Relaxed structures from a DFT study of Cd on Al's site at the Sb core of the 30° Shockley partial in AlSb (F-43m)

They can include metastable forms and reference structures, such as a clean host or a free molecule. Learned potentials proposed many of the starting structures, and made any amorphous part.

The defect in the dipole's cell (Al287CdSb288), relaxed in r2SCAN:
576
Lattice="23.3494 -21.4254 1.0394 22.1577 21.4254 -0.9375 0 0 17.4789" pbc="T T T"
Sb 13.61 10.249 -0.398
Al 16.152 11.13 -0.262
Al 31.293 11.142 -0.332
Sb 18.73 6.685 -0.212
Sb 26.309 6.67 -0.179
Al 21.258 7.562 -0.177
Al 28.825 7.555 -0.239
Sb 21.227 10.236 -0.192
Sb 28.79 10.226 -0.245
Al 23.751 11.118 -0.188
Sb 16.181 13.812 -0.234
Al 18.72 14.697 -0.158
Al 26.265 14.678 -0.185
Sb 23.87 3.107 -0.091
Al 18.8 4.013 -0.139
Al 26.385 3.997 -0.117
Sb 23.748 13.791 -0.15
Sb 26.287 17.344 -0.102
Sb 18.791 17.375 -0.063
Al 24 0.435 0.04
Al 16.594 0.46 0.03
Al 21.329 18.282 -0.039
Sb 14.151 -0.486 0.102
Al 14.138 -3.167 0.284
Al 29.27 -3.116 0.255
Sb 31.911 -7.557 0.423
Sb 34.463 -3.908 0.417
Al 11.689 -6.882 0.481
Al 34.443 -6.612 0.525
Sb 11.717 -4.26 0.479
Sb 9.134 -7.63 0.639
Al 6.629 -3.169 0.732
Al 37.024 -3.067 0.911
Sb 6.677 -0.519 0.861
Al 4.27 0.468 1.034
Sb 44.896 -0.462 1.172
Al 42.398 0.448 1.24
Sb 4.636 3.128 1.335
Sb 37.193 -0.408 1.375
Al 7.21 4.017 1.442
Sb 7.239 6.703 1.498
Al 37.58 4.079 1.618
Sb 37.623 6.74 1.657
Al 9.793 7.555 1.708
Sb 12.439 3.066 1.841
Sb 35.073 3.256 1.812
Al 32.587 7.619 1.804
Sb 32.569 10.278 1.827
Al 12.345 11.177 1.762
Sb 10.486 -0.681 1.912
Sb 14.913 6.686 1.871
Sb 30.095 6.679 1.938
Sb 17.43 10.248 1.936
Al 27.533 11.119 1.948
Al 14.958 4.005 1.952
Al 30.16 4.003 2.006
Sb 22.526 6.673 2.017
Al 17.447 7.569 1.959
Al 25.047 7.558 2.006
Sb 25.014 10.232 1.993
Al 19.962 11.13 1.99
Sb 19.977 13.808 2.03
Sb 27.526 13.79 1.982
Al 22.505 14.699 2.045
Sb 32.741 -0.453 2.12
Sb 20.075 3.116 2.069
Sb 27.653 3.108 2.071
Al 22.597 4 2.082
Sb 22.562 17.376 2.141
Al 25.088 18.285 2.112
Sb 25.302 -0.457 2.22
Al 12.841 0.425 2.215
Al 20.237 0.447 2.243
Al 27.813 0.436 2.182
Sb 17.731 -0.447 2.287
Sb 20.404 -18.297 2.399
Al 22.927 -17.393 2.363
Sb 22.998 -14.716 2.447
Al 22.992 -6.688 2.45
Sb 22.929 -4.014 2.374
Al 17.873 -3.12 2.398
Al 25.45 -3.128 2.382
Al 17.975 -13.805 2.508
Al 25.528 -13.827 2.46
Sb 17.979 -11.135 2.532
Sb 25.55 -11.147 2.487
Al 28.081 -10.258 2.536
Al 20.496 -10.248 2.485
Sb 20.471 -7.574 2.464
Sb 28.072 -7.579 2.503
Al 15.418 -6.702 2.543
Sb 15.372 -4.028 2.489
Sb 30.564 -4.009 2.482
Al 33.09 -3.076 2.534
Al 30.606 -6.687 2.584
Al 10.412 -3.264 2.575
Al 35.054 0.717 2.624
Sb 33.168 -11.172 2.692
Al 12.937 -10.288 2.671
Sb 12.92 -7.627 2.701
Sb 35.716 -7.551 2.741
Al 7.874 -6.724 2.834
Sb 7.884 -4.061 2.894
Al 38.265 -6.7 2.98
Cd 8.16 0.496 3.027
Sb 38.324 -4.02 3.072
Al 40.886 -3.144 3.169
Sb 3.094 -0.459 3.241
Al 0.6 0.454 3.304
Sb 41.149 -0.474 3.404
Al 38.652 0.4 3.512
Sb 8.53 3.195 3.629
Sb 38.805 3.1 3.753
Al 11.082 3.96 3.949
Sb 11.1 6.657 3.922
Al 36.369 7.61 3.861
Al 33.871 4.178 4.007
Sb 33.83 6.816 3.995
Al 13.623 7.579 4.032
Sb 13.621 10.27 3.973
Al 31.309 11.144 4.03
Al 28.833 7.569 4.127
Sb 28.797 10.24 4.123
Al 16.158 11.147 4.11
Sb 16.176 13.829 4.141
Sb 16.252 3.116 4.179
Sb 31.427 3.106 4.178
Al 18.786 4.001 4.235
Al 26.386 3.999 4.249
Sb 18.722 6.677 4.16
Sb 26.319 6.673 4.188
Al 21.252 7.56 4.194
Sb 21.228 10.236 4.177
Al 23.753 11.124 4.181
Sb 23.762 13.8 4.219
Al 18.715 14.703 4.217
Al 26.283 14.693 4.182
Al 31.522 0.411 4.331
Sb 23.875 3.11 4.275
Sb 18.773 17.38 4.32
Sb 26.336 17.368 4.269
Al 21.309 18.283 4.337
Sb 21.537 -0.453 4.415
Sb 29.02 -0.46 4.412
Al 24.04 0.439 4.396
Al 16.401 0.451 4.44
Sb 24.173 -18.292 4.543
Al 21.659 -3.125 4.55
Sb 13.875 -0.467 4.548
Al 19.148 -17.4 4.598
Al 26.717 -17.396 4.559
Sb 26.789 -14.715 4.648
Al 21.737 -13.823 4.638
Sb 24.26 -7.58 4.644
Al 19.209 -6.69 4.65
Sb 19.149 -4.017 4.579
Sb 26.73 -4.02 4.589
Al 29.257 -3.122 4.632
Sb 19.218 -14.72 4.676
Al 29.329 -13.821 4.718
Sb 21.754 -11.145 4.667
Sb 29.361 -11.136 4.734
Al 16.721 -10.254 4.727
Al 24.279 -10.257 4.667
Sb 16.697 -7.584 4.712
Al 26.788 -6.695 4.673
Al 14.091 -3.135 4.663
Sb 14.216 -11.161 4.824
Sb 31.917 -7.553 4.793
Sb 34.483 -3.905 4.782
Al 31.902 -10.249 4.853
Al 11.623 -6.687 4.865
Al 34.451 -6.611 4.892
Sb 11.582 -3.992 4.864
Sb 9.128 -7.614 4.999
Al 6.696 -3.141 5.146
Al 35.114 0.716 5.239
Al 37.065 -3.1 5.26
Sb 6.907 -0.486 5.329
Al 4.429 0.446 5.418
Sb 44.822 -0.459 5.565
Al 42.323 0.45 5.644
Sb 37.428 -0.475 5.722
Sb 4.65 3.129 5.693
Al 7.204 4.048 5.768
Sb 7.243 6.723 5.883
Al 37.607 4.08 5.956
Sb 37.632 6.74 6.025
Sb 35.117 3.232 6.136
Al 9.799 7.56 6.069
Al 12.345 11.181 6.133
Sb 12.397 3.061 6.219
Sb 14.9 6.669 6.244
Al 32.581 7.63 6.206
Sb 32.566 10.287 6.208
Al 14.941 3.983 6.334
Al 30.149 4.009 6.343
Sb 30.089 6.684 6.307
Al 17.438 7.56 6.331
Sb 17.427 10.24 6.303
Al 27.53 11.111 6.319
Sb 20.081 3.116 6.435
Sb 27.645 3.109 6.441
Sb 22.528 6.673 6.384
Al 25.049 7.556 6.372
Sb 25.011 10.228 6.362
Al 19.96 11.124 6.36
Sb 19.98 13.802 6.396
Sb 27.516 13.78 6.357
Al 22.507 14.697 6.411
Sb 32.959 -0.393 6.475
Al 22.602 4 6.45
Sb 22.565 17.374 6.5
Al 25.088 18.289 6.467
Sb 17.759 -0.454 6.587
Sb 25.271 -0.461 6.611
Al 20.258 0.446 6.574
Al 27.771 0.436 6.583
Al 22.913 -17.391 6.734
Sb 22.925 -4.017 6.75
Sb 20.387 -18.296 6.773
Sb 22.992 -14.713 6.817
Al 25.522 -13.818 6.829
Sb 20.47 -7.575 6.839
Al 22.99 -6.69 6.823
Sb 15.377 -4.037 6.828
Sb 30.59 -3.987 6.846
Al 17.877 -3.126 6.752
Al 25.445 -3.131 6.755
Al 12.649 0.436 6.787
Al 17.982 -13.803 6.874
Sb 17.981 -11.133 6.905
Sb 25.551 -11.139 6.856
Al 20.498 -10.248 6.857
Al 28.084 -10.248 6.908
Sb 28.082 -7.568 6.872
Al 15.425 -6.71 6.897
Al 33.122 -3.042 6.891
Al 12.936 -10.29 7.005
Sb 12.923 -7.63 6.992
Al 30.619 -6.67 6.952
Sb 33.17 -11.169 7.063
Sb 35.712 -7.547 7.116
Al 7.872 -6.77 7.214
Al 10.369 -3.27 7.172
Sb 7.864 -4.115 7.306
Al 38.258 -6.694 7.363
Sb 38.305 -4.013 7.471
Al 40.864 -3.133 7.552
Sb 3.089 -0.452 7.557
Al 0.605 0.463 7.637
Al 7.959 0.478 7.584
Sb 10.348 -0.652 7.799
Sb 41.055 -0.456 7.825
Al 38.549 0.474 7.97
Sb 8.453 3.111 7.973
Sb 38.787 3.147 8.138
Al 36.365 7.614 8.226
Al 11.047 3.923 8.33
Al 33.869 4.055 8.349
Sb 11.063 6.626 8.294
Sb 13.61 10.251 8.342
Sb 33.855 6.726 8.352
Al 13.601 7.555 8.401
Al 31.296 11.135 8.405
Sb 16.276 3.116 8.545
Sb 31.392 3.134 8.535
Sb 18.73 6.685 8.529
Al 28.825 7.554 8.501
Sb 21.229 10.239 8.548
Sb 28.79 10.226 8.494
Al 16.152 11.13 8.478
Sb 16.181 13.813 8.506
Al 31.607 0.471 8.617
Sb 23.871 3.107 8.648
Al 18.799 4.012 8.601
Al 26.385 3.997 8.622
Sb 26.309 6.669 8.56
Al 21.259 7.564 8.563
Al 23.754 11.124 8.552
Sb 23.755 13.8 8.59
Al 18.719 14.697 8.582
Al 26.274 14.69 8.554
Sb 26.299 17.366 8.64
Sb 29.099 -0.45 8.746
Sb 18.788 17.375 8.677
Al 21.325 18.282 8.702
Sb 21.49 -0.452 8.794
Al 24.001 0.435 8.778
Al 16.565 0.457 8.778
Sb 24.175 -18.286 8.905
Al 26.718 -17.388 8.911
Al 21.646 -3.124 8.92
Sb 14.108 -0.486 8.856
Al 19.147 -17.393 8.977
Sb 19.217 -14.715 9.048
Sb 26.787 -14.709 9.012
Al 21.736 -13.822 9.01
Sb 21.758 -11.144 9.038
Al 24.282 -10.255 9.039
Sb 24.267 -7.578 9.013
Al 19.197 -6.689 9.021
Al 26.795 -6.689 9.042
Sb 19.133 -4.014 8.95
Sb 26.742 -4.013 8.956
Al 14.139 -3.167 9.026
Al 29.271 -3.117 8.995
Al 29.325 -13.813 9.094
Sb 29.358 -11.131 9.11
Al 16.71 -10.255 9.097
Sb 16.682 -7.583 9.084
Sb 14.194 -11.142 9.19
Al 31.9 -10.25 9.224
Sb 31.911 -7.554 9.165
Al 11.685 -6.865 9.226
Sb 11.708 -4.235 9.225
Sb 34.463 -3.907 9.158
Al 34.444 -6.611 9.266
Sb 9.138 -7.638 9.374
Al 6.647 -3.151 9.504
Al 37.023 -3.066 9.651
Sb 6.689 -0.462 9.708
Al 4.242 0.483 9.799
Sb 44.881 -0.462 9.921
Al 42.387 0.45 9.984
Sb 37.193 -0.407 10.112
Sb 4.609 3.142 10.069
Al 7.181 4.011 10.151
Sb 7.237 6.694 10.248
Al 37.58 4.078 10.356
Sb 37.623 6.738 10.395
Al 9.79 7.548 10.447
Al 32.589 7.614 10.542
Al 12.342 11.172 10.503
Sb 12.437 3.074 10.568
Sb 35.073 3.256 10.552
Sb 14.909 6.682 10.609
Sb 32.572 10.272 10.564
Sb 10.432 -0.67 10.727
Al 14.965 4.003 10.693
Al 30.16 4.002 10.745
Sb 30.095 6.677 10.677
Al 17.445 7.568 10.7
Al 25.047 7.557 10.745
Sb 17.428 10.246 10.675
Sb 25.013 10.23 10.733
Al 19.961 11.129 10.73
Al 27.531 11.114 10.688
Sb 27.521 13.785 10.722
Sb 20.076 3.115 10.808
Sb 27.653 3.107 10.81
Al 22.598 3.999 10.821
Sb 22.526 6.672 10.756
Sb 19.977 13.807 10.769
Al 22.505 14.698 10.785
Sb 32.74 -0.453 10.86
Al 27.814 0.435 10.92
Sb 22.559 17.375 10.88
Al 25.084 18.283 10.853
Sb 17.731 -0.45 11.02
Sb 25.304 -0.458 10.957
Al 12.819 0.444 10.98
Al 20.237 0.446 10.978
Sb 20.4 -18.296 11.14
Al 22.922 -17.389 11.103
Sb 22.93 -4.015 11.112
Al 17.877 -3.124 11.136
Al 25.451 -3.128 11.12
Sb 22.994 -14.713 11.188
Al 17.976 -13.806 11.246
Al 25.523 -13.824 11.201
Sb 25.548 -11.145 11.229
Al 20.497 -10.25 11.223
Sb 20.473 -7.576 11.202
Sb 28.071 -7.575 11.246
Al 22.993 -6.689 11.188
Sb 15.377 -4.033 11.225
Sb 30.564 -4.009 11.222
Sb 17.98 -11.136 11.27
Al 28.078 -10.252 11.283
Al 15.422 -6.708 11.28
Al 30.605 -6.686 11.325
Al 10.4 -3.286 11.342
Al 33.09 -3.076 11.274
Sb 33.165 -11.178 11.434
Al 12.939 -10.293 11.406
Sb 12.925 -7.632 11.433
Al 35.053 0.718 11.363
Sb 35.713 -7.555 11.482
Al 7.877 -6.761 11.572
Sb 7.887 -4.099 11.635
Al 38.262 -6.703 11.72
Sb 38.321 -4.022 11.812
Al 8.163 0.455 11.754
Al 40.882 -3.145 11.908
Sb 3.071 -0.461 11.991
Sb 41.139 -0.475 12.146
Al 0.581 0.459 12.05
Al 38.645 0.4 12.254
Sb 8.501 3.082 12.322
Sb 38.802 3.1 12.494
Al 36.369 7.606 12.599
Al 11.08 3.908 12.692
Al 33.87 4.178 12.747
Sb 11.074 6.614 12.662
Sb 33.83 6.816 12.736
Sb 13.61 10.248 12.713
Al 13.607 7.551 12.772
Al 16.148 11.135 12.849
Al 31.312 11.13 12.768
Sb 16.256 3.113 12.918
Sb 31.426 3.106 12.917
Sb 18.723 6.676 12.9
Sb 26.319 6.671 12.927
Al 21.253 7.56 12.934
Al 28.833 7.566 12.866
Sb 21.229 10.237 12.916
Sb 28.798 10.236 12.861
Al 23.755 11.125 12.921
Sb 16.17 13.82 12.88
Al 26.289 14.696 12.924
Sb 23.875 3.109 13.014
Al 18.79 4.001 12.974
Al 26.387 3.998 12.988
Sb 23.766 13.803 12.958
Al 18.71 14.697 12.956
Sb 26.343 17.376 13.007
Sb 21.541 -0.454 13.148
Al 24.043 0.439 13.132
Al 31.52 0.411 13.07
Sb 18.768 17.375 13.058
Al 21.304 18.279 13.075
Sb 29.019 -0.459 13.152
Al 16.412 0.448 13.174
Sb 24.166 -18.289 13.284
Al 19.145 -17.398 13.339
Al 26.708 -17.39 13.304
Sb 19.151 -4.02 13.317
Sb 26.729 -4.018 13.33
Al 21.661 -3.126 13.288
Sb 13.888 -0.473 13.282
Sb 19.215 -14.719 13.417
Sb 26.783 -14.711 13.39
Al 21.733 -13.822 13.379
Sb 21.751 -11.144 13.408
Al 24.276 -10.256 13.409
Sb 24.259 -7.579 13.384
Al 19.211 -6.692 13.388
Al 26.786 -6.691 13.415
Al 14.1 -3.144 13.4
Al 29.256 -3.121 13.372
Al 29.325 -13.827 13.464
Sb 29.36 -11.141 13.477
Al 16.723 -10.257 13.466
Sb 16.7 -7.588 13.45
Sb 31.915 -7.557 13.534
Sb 34.481 -3.907 13.522
Sb 14.218 -11.166 13.559
Al 31.9 -10.253 13.594
Al 11.631 -6.706 13.6
Al 34.45 -6.613 13.632
Sb 11.596 -4.014 13.607
Sb 9.135 -7.632 13.737
Al 6.714 -3.16 13.868
Al 37.063 -3.101 14.001
Sb 6.978 -0.479 13.978
Al 35.111 0.717 13.98
Al 4.45 0.447 14.127
Sb 44.805 -0.463 14.304
Al 42.311 0.452 14.385
Sb 4.646 3.122 14.432
Sb 37.425 -0.476 14.464
Al 7.208 3.991 14.517
Sb 7.251 6.679 14.606
Al 37.606 4.082 14.697
Sb 37.631 6.742 14.766
Al 9.797 7.544 14.814
Sb 35.116 3.233 14.877
Al 32.581 7.628 14.947
Al 12.342 11.173 14.873
Sb 12.402 3.046 14.964
Sb 14.898 6.664 14.984
Sb 30.088 6.683 15.047
Sb 17.424 10.238 15.042
Sb 32.566 10.285 14.952
Al 14.944 3.979 15.072
Al 30.149 4.008 15.083
Sb 22.528 6.672 15.123
Al 17.436 7.557 15.069
Al 25.049 7.554 15.111
Sb 25.011 10.226 15.101
Al 19.959 11.122 15.098
Al 27.529 11.107 15.058
Sb 19.978 13.8 15.134
Sb 27.516 13.775 15.097
Al 22.506 14.695 15.149
Sb 32.957 -0.393 15.214
Sb 20.083 3.116 15.174
Sb 27.644 3.109 15.18
Al 22.603 4 15.189
Sb 22.565 17.372 15.236
Al 25.089 18.286 15.207
Sb 17.776 -0.456 15.317
Al 20.27 0.447 15.308
Al 27.77 0.436 15.323
Sb 25.269 -0.46 15.351
Sb 20.385 -18.296 15.514
Al 22.912 -17.39 15.478
Sb 22.924 -4.016 15.49
Al 17.88 -3.128 15.49
Al 25.444 -3.129 15.496
Al 12.677 0.42 15.521
Sb 22.989 -14.713 15.558
Al 17.98 -13.802 15.615
Al 25.519 -13.819 15.573
Sb 17.98 -11.132 15.647
Sb 25.549 -11.14 15.597
Al 20.496 -10.247 15.598
Al 28.082 -10.247 15.647
Sb 20.468 -7.574 15.58
Sb 28.081 -7.567 15.611
Al 15.428 -6.713 15.635
Al 22.989 -6.69 15.563
Sb 15.382 -4.041 15.568
Sb 30.589 -3.987 15.585
Al 33.121 -3.042 15.631
Al 12.939 -10.301 15.742
Sb 12.93 -7.644 15.728
Al 30.617 -6.67 15.691
Sb 33.167 -11.182 15.802
Sb 35.71 -7.554 15.854
Al 7.874 -6.782 15.945
Al 10.381 -3.294 15.906
Sb 7.872 -4.132 16.031
Al 38.256 -6.698 16.102
Sb 38.304 -4.016 16.21
Al 40.863 -3.135 16.292
Sb 3.102 -0.455 16.27
Al 8.008 0.457 16.294
Al 0.612 0.461 16.357
Sb 10.393 -0.682 16.501
Sb 41.052 -0.458 16.568
Al 38.547 0.474 16.712
Sb 8.466 3.091 16.727
Sb 38.786 3.148 16.879
Sb 11.065 6.618 17.037
Al 36.365 7.615 16.968
Al 11.057 3.912 17.081
Al 33.869 4.056 17.091
Sb 33.855 6.727 17.094
Al 13.601 7.553 17.143
Sb 16.278 3.117 17.286
Sb 31.391 3.134 17.276
Al 31.605 0.472 17.357
Sb 21.49 -0.451 17.536
Sb 29.097 -0.45 17.486
Sb 24.181 -18.29 17.644
Al 19.146 -17.393 17.718
Al 26.729 -17.399 17.668
Sb 26.791 -14.717 17.75
Sb 19.132 -4.012 17.692
Sb 26.741 -4.012 17.696
Al 21.645 -3.123 17.661
Sb 19.216 -14.715 17.789
Al 21.736 -13.822 17.752
Al 29.33 -13.827 17.82
Sb 21.757 -11.144 17.778
Sb 29.36 -11.141 17.838
Al 16.708 -10.254 17.838
Al 24.281 -10.254 17.779
Sb 16.68 -7.581 17.827
Sb 24.266 -7.577 17.753
Al 19.195 -6.687 17.762
Al 26.794 -6.689 17.781
Sb 14.193 -11.141 17.933
Al 31.9 -10.252 17.96
